the gas-phase reaction MoCpEt(CO)3 + SiH4 → MoCpH(CO)3 + SiH3Et by r2SCAN-D4//PBE0-D3(BJ) (remark: not checked against measurements; oxidative addition wasn't searched) → activation enthalpy at 298 K (one step, from separated reactants) 258.5 kJ/mol
the gas-phase reaction AlH(CH3)Cl → Al(CH2)Cl + H2 by PBE0-D3(BJ) (remark: the same calculation in ωB97M-V missed its lab check on main-group barriers; the saddle lies below the separated products) → activation enthalpy at 298 K (one step) 301.7 kJ/mol, activation entropy at 298 K and 1 bar (one step) -12 J/(mol K)
gas-phase reaction PH2(vinyl) → PH3 + C2H2 by PBE0-D3(BJ) (remark: not checked against measurements) → activation enthalpy at 298 K (one step) 311.1 kJ/mol, activation entropy at 298 K and 1 bar (one step) -4 J/(mol K)
gas-phase reaction RuO4 + Si(NH2)(OSiH3)3 → RuO3(NHSi(OSiH3)3)(OH), second reactant: a molecular model of an amino group on oxide; surface modeled: silicon oxynitride by ωB97M-V//ωB97X-D3(BJ) (remark: not checked against measurements; spin-contaminated; part of the path wasn't followed, so the barrier may be higher) → activation enthalpy at 298 K (from separated reactants, singlet path) 129.6 kJ/mol
gas-phase reaction Mn(EtCp)2 + H2O → Mn(EtCp)(OH) + EtCpH by ωB97M(2)//PBE0-D3(BJ) (remark: not checked against measurements; a ground state's spin is unsure; the products need a change of spin; the barrier from the reactants' complex may be much higher) → activation enthalpy at 298 K (one step, from separated reactants) 183.1 kJ/mol
the gas-phase reaction Pb(NEt2)2 → Pb(NHEt)(NEt2) + C2H4 by ωB97M(2)//PBE0-D3(BJ) (remark: not checked against measurements) → activation enthalpy at 298 K (one step) 239.3 kJ/mol
oxidative addition CuCl(g) + HI(g) → CuHClI(g) by r2SCAN-D4//ωB97X-D3(BJ) (remark: the same calculation in ωB97M-V missed its lab check on activation energies) → activation enthalpy at 298 K (from separated reactants, triplet path) 157.7 kJ/mol
the gas-phase reaction TiCp(NMe2)3 → TiCpH(NMe2)2 + MeN=CH2 by CCSD(T)//PBE0-D3(BJ) (remark: not checked against measurements) → activation enthalpy at 298 K (one step) 208.4 kJ/mol
gas-phase reaction Sn(nBu)Cl3 → SnHCl3 + C4H8, C4H8: 1-butene by ωB97M(2)//PBE0-D3(BJ) (remark: not checked against measurements) → activation enthalpy at 298 K (one step) 287.7 kJ/mol
gas-phase reaction W(OMe)6 → WH(OMe)5 + HCHO by CCSD(T)//PBE0-D3(BJ) (remark: not checked against measurements) → activation enthalpy at 298 K (one step) 238.8 kJ/mol
gas-phase reaction TiH(OMe)3 → Ti(OMe)2 + MeOH by ωB97M-V//PBE0-D3(BJ) (remark: not checked against measurements; the saddle lies below the separated products; the program warned about an electronic state; the products need a change of spin) → activation enthalpy at 298 K (one step) 230.3 kJ/mol, Gibbs energy of activation at 298 K and 1 bar (one step) 225 kJ/mol, Gibbs energy of activation at 500 K and 1 bar (one step) 221 kJ/mol, Gibbs energy of activation at 700 K and 1 bar (one step) 218 kJ/mol
the gas-phase ligand exchange B(CH3)3 + SiH2Cl2 → BCl(CH3)2 + SiH2ClCH3 by PBE0-D3(BJ)//ωB97X-D3(BJ) (remark: not checked against measurements) → activation enthalpy at 298 K (from separated reactants, singlet path) 148.8 kJ/mol
gas-phase reaction ZnHF → Zn + HF by ωB97M(2)//PBE0-D3(BJ) (remark: not checked against measurements) → activation enthalpy at 298 K (one step) 285.9 kJ/mol
gas-phase reaction SnEt4 + NH3 → SnEt3(NH2) + C2H6 by r2SCAN-D4//PBE0-D3(BJ) (remark: not checked against measurements; the barrier from the reactants' complex may be much higher) → activation enthalpy at 298 K (one step, from separated reactants) 150.0 kJ/mol
gas-phase abstraction Ru(C6H6)(chd) + Cl → Ru(cyclo[CH2CHCHCHCHCH])(C6H6) + HCl, chd: 1,3-cyclohexadiene by PBE0-D3(BJ)//ωB97X-D3(BJ) (remark: the same calculation in ωB97M-V missed its lab check on activation energies; the saddle lies below the separated products) → activation enthalpy at 298 K (from separated reactants, doublet path) -100.0 kJ/mol
gas-phase reaction Hf(OEt)4 → Hf(OH)(OEt)3 + C2H4 by CCSD(T)//PBE0-D3(BJ) (remark: not checked against measurements) → activation enthalpy at 298 K (one step) 279.3 kJ/mol